Simulation summary

Task: estimate the r²SCAN result for a Zn atom (bonded to 4 O; 3.71 Å from the defect) at an O vacancy holding one H (charge -1; as H on metal; the missing O was bonded to 1 In and 2 Zn; nearest metals Zn at 1.8 Å, In at 2.4 Å, Zn at 2.4 Å, In at 3.4 Å and Zn at 3.7 Å) in In-Zn-O in the amorphous phase (In:Zn at. ratio 1:1) (remark: not checked against measurements; a learned potential made the glass; it may ionize in a larger cell; metals trap two of the electrons, and in HSE06 such forms are almost never as stable as charge +1; without the cell's charged background, about 0.2 eV higher per unit of positive charge; with the core hole its sign may differ).
Answer: initial-state Zn 1s core-level binding energy shift relative to the Zn average in the defect-free film -0.13 eV and defect-induced initial-state shift in the Zn 1s binding energy of the same atom -0.07 eV

Task: estimate the B3LYP-D4/C-PCM result for the third transition state in the aqueous cleavage of the Si-O bond of Si(OH)F2-OSiH3 (a cluster model of SiO2) by water (4 further explicit waters, in pure water, associative path; at this point: H transfer).
Answer: length of the Si–O bond to the leaving group 1.839 Å and modulus of the imaginary frequency ωi 495 cm^-1

Q: What does HISS give for a Si-centred dangling bond with O₂Si back-bonds near the interface of SiO2 grown on Si(111) (1.4 Å into the amorphous SiO2 from interface 1, total charge +1, reaction: Si-H + H in a bond of the channel → bare Si + H2) (remark: one path at one site in one model; the same calculation in HSE06 missed its lab check)?
A: The energy of the activated complex (ref. neutral DB alone, H2(g) and one hole at the Si VB edge) is 0.32 eV and the EFS relative to isolated DB⁰ + H2(g) + h⁺ at the Si VBM is -0.92 eV.

Q: What does HISS give for an interstitial H atom near the interface of a Si3N4 layer on Si(111) (distance to interface 2 = 0.1 Å, in a-Si3N4, CN(N) = 1 at q = +1, CN(Si) = 1 at q = -1) (remark: one site in one model; the same calculation in HSE06 missed its lab check)?
A: The effective U for charge state 0 is 0.32 eV.

Q: What does ωB97X-D3(BJ) give for the transition state of the gas-phase silylation HfCl4 + Si2Cl6 → Hf(SiCl3)Cl3 + SiCl4 (singlet path)?
A: The length of the breaking Hf–Cl bond is 2.74 Å, the Hf–Cl Mayer BO (bond being broken) is 0.32, the r_Si–Si (bond being broken) is 2.75 Å, the Mayer bond order for the silicon–silicon bond being cleaved is 0.47, the Hf···Si separation in the nascent bond is 2.93 Å and the Mayer bond order of the developing hafnium–silicon bond is 0.34.

Q: What does r²SCAN give for a V_O filled by one H in amorphous In-Si-O, In:Si = 14:1 (charge state -1, H bonded to two In atoms (1.83 and 2.03 Å), closest O 2.68 Å away from H) (remark: a learned potential made the glass; this method's wavenumbers just missed their lab check)?
A: The highest-frequency H vibrational mode (harmonic) is 1586 cm^-1 and the QB(H) is -0.49 e.

Q: What does optB86b-vdW on r2SCAN geometries give for vacancy-mediated migration of Pt in Ni3Si (No. 221) (Ni-site substitutional–vacancy pair, vacancy also on the Ni site) (remark: not checked against measurements; an upper bound; activation energies built on it missed their lab check)?
A: The migration energy for three-dimensional diffusion is 1.15 eV and the peak energy of the highest impurity–vacancy exchange step, measured from the most strongly bound impurity–vacancy pair is 0.93 eV.

Task: estimate the DD-PBE0 on HSE06 geometries result for the O–Hf complex (O_i–Hf_Ga) in monoclinic Ga2O3 (charge 0, spin 1/2, on the Ga site with 6 O at a mean 2.00 Å, about C1 symmetry, nucleus: O with 2 Ga at 1.86 to 1.92 Å, 1 Hf at 2.05 Å and 1 O at 2.05 Å, 2.05 Å from the atom with the most spin) (remark: this charge is never the stable one).
Answer: isotropic ¹⁷O HFCC -53.3 MHz, axial component of the ¹⁷O hyperfine tensor, (A∥ − A_iso)/2 -46.2 MHz, quadrupolar coupling constant χ of oxygen-17 -2.47 MHz and net spin within the atom's Voronoi cell 0.253 electrons

Q: What does GGA-PBEsol give for the Ni_Si substitutional defect at the (131) twin boundary in C54-type TiSi2 (1 solute atom per 0.73 nm², axes chosen with a < b < c) (remark: not checked against measurements)?
A: The Rice-Wang change in work of separation per solute atom, solute at its most stable site on either fracture surface (negative if embrittling) is 0.38 eV.

Task: estimate the HSE06 ΔSCF on r2SCAN+rVV10 geometries result for a surface Si atom (bonded to 3 N and H; 0.3 Å above the adsorbate-free surface's top heavy atom) beside intact adsorbed ZnEt2 on bare β-Si3N4(10-10) (coverage 0.76 per nm²) (remark: its lab check passed, but had no case like this; at best metastable, as a reacted form is lower).
Answer: EB(Si 2p3/2) (adsorbate-free surface E_vac = 0, calibrated to one experimental line) 107.53 eV and ΔEB(Si 2p3/2) relative to the substrate line 0.09 eV

Q: What does transition-state theory on r2SCAN+rVV10 give for a single W adatom on the Al(111) surface whose outermost layer is one-quarter Ru (remark: not checked against measurements; the adatom is metastable, as it's lower once it enters or rearranges the surface; a lower route may have been missed; the adatom is partly embedded, or the surface buckles under it; probably depends on the cell's size; functionals disagree on its spin; the added element's arrangement is assumed; the prefactor is assumed, and may be tenfold off)?
A: The rate per path of the adatom exchange mechanism with a surface-layer atom at 25 °C is 1.7e+10 s⁻¹, the rate per path of the adatom exchange mechanism with a surface-layer atom at 100 °C is 5.4e+10 s⁻¹ and the rate per path of the adatom exchange mechanism with a surface-layer atom at 250 °C is 2.1e+11 s⁻¹.

Q: What does GGA-PBEsol give for N diffusion along the coincidence interface of Mo(110) with Ti(0001) (matched at 15:14 surface cells, rotated by 0.4°, Ti strained by 1.4% and -0.6%) (remark: the same calculation in r2SCAN missed its lab check; an idealized interface; metastable, as the host can rebuild around the defect; may depend on the cell's width; some host atoms leave their sites in the lowest form; the defect probably lies lower away from the interface; a lower structure of the clean boundary exists)?
A: The E_segr vs the solute in its ground-state site in bulk Mo (<0 = bound) is -3.77 eV.